Computed values

With CCSD(T)//ωB97X-D3(BJ), we obtain for Al(C2H5)3 + CH3OH → Al(C2H5)2(CH3O) + C2H6 (gas-phase protonolysis) a reaction enthalpy at 298 K of -154.5 kJ/mol.